Co1 Ni2 Pt3 [Cmmm, No. 65] by PBEsol+DMFT => theoretical band gap 0.00 eV
Cd2 Mg1 Se3(010) [Imm2, No. 44], thickness t = 12.8 Å by DFT-r2SCAN => electron affinity 4.21 eV